Computed values

formula, space group, case, method, result
monoclinic hafnium(IV) oxide, -, Sn-on-Hf substitution next to a F-on-O substitution, r2SCAN, "lowest energy found relative to the nearest pair (charge +1, 3.57 Å apart) 0.09 eV; lowest energy found relative to the nearest pair (charge +1, 3.73 Å apart) 0.09 eV; lowest energy found relative to the nearest pair (charge +1, 3.92 Å apart) 0.09 eV; lowest energy found relative to the nearest pair (charge +1, 4.28 Å apart) 0.06 eV; lowest energy found relative to the nearest pair (charge +1, 4.52 Å apart) 0.08 eV; lowest energy found relative to the nearest pair (charge +1, 4.77 Å apart) 0.08 eV"
4H-carborundum, "P63mc, no. 186", P-on-C substitution next to a Mg-on-Si substitution, r2SCAN, "lowest energy found relative to the nearest pair (charge -1, 3.15 Å apart) -0.11 eV; lowest energy found relative to the nearest pair (charge -1, 3.61 Å apart) 0.22 eV; lowest energy found relative to the nearest pair (charge -1, 4.4 Å apart) 0.37 eV"
c-diindium trioxide, -, N-on-O substitution next to a Ga-on-In substitution, r2SCAN, "lowest energy found relative to the nearest pair (charge -1, 4.01 Å apart) -0.02 eV; lowest energy found relative to the nearest pair (charge -1, 4.11 Å apart) -0.07 eV; lowest energy found relative to the nearest pair (charge -1, 4.55 Å apart) -0.04 eV"
gallium mononitride, -, Si-on-Ga substitution next to a S-on-N substitution, r2SCAN, "lowest energy found relative to the nearest pair (charge +2, 3.23 Å apart) -0.16 eV; lowest energy found relative to the nearest pair (charge +2, 3.73 Å apart) -0.34 eV; lowest energy found relative to the nearest pair (charge +2, 3.74 Å apart) -0.37 eV; lowest energy found relative to the nearest pair (charge +2, 4.54 Å apart) -0.48 eV"
aluminium nitride, -, Li-on-Al substitution next to a Ga-on-Al substitution, r2SCAN, "lowest energy found relative to the nearest pair (charge -2, 4.37 Å apart) -0.02 eV"
alpha-aluminum(III) oxide, "R-3c, no. 167", N-on-O substitution next to a Cl-on-O substitution, r2SCAN, "lowest energy found relative to the nearest pair (charge 0, 3.79 Å apart) 0.01 eV; lowest energy found relative to the nearest pair (charge 0, 3.96 Å apart) 0.20 eV; lowest energy found relative to the nearest pair (charge 0, 4.34 Å apart) 0.21 eV"
baddeleyite (zirconium(IV) oxide), -, N-on-O substitution next to a Hf-on-Zr substitution, r2SCAN, "lowest energy found relative to the nearest pair (charge -1, 4.63 Å apart) 0.00 eV; lowest energy found relative to the nearest pair (charge -1, 4.94 Å apart) 0.00 eV"
cubic diamond (carbon), -, substitutional Si next to substitutional Be, r2SCAN, "lowest energy found relative to the nearest pair (charge -2, 2.52 Å apart) -2.45 eV; lowest energy found relative to the nearest pair (charge -2, 2.95 Å apart) -2.29 eV; lowest energy found relative to the nearest pair (charge -2, 3.56 Å apart) -2.07 eV"
gallium monoarsenide, -, O-on-As substitution next to a Ga-on-As antisite, r2SCAN, "lowest energy found relative to the nearest pair (charge -1, 5.67 Å apart) 0.42 eV"
MgO, Fm-3m, Sc on Mg's site next to Ti on Mg's site, r2SCAN, "lowest energy found relative to the nearest pair (charge +3, 4.21 Å apart) -0.16 eV"
beta-gallium sesquioxide, -, Hf-on-Ga substitution next to a F-on-O substitution, r2SCAN, "lowest energy found relative to the nearest pair (charge +2, 3.64 Å apart) -0.13 eV"
wurtzite ZnO, P63mc, Cl on O's site next to Sn on Zn's site, r2SCAN, "lowest energy found relative to the nearest pair (charge +3, 3.23 Å apart) -0.39 eV; lowest energy found relative to the nearest pair (charge +3, 3.79 Å apart) -0.50 eV; lowest energy found relative to the nearest pair (charge +3, 4.57 Å apart) -0.55 eV"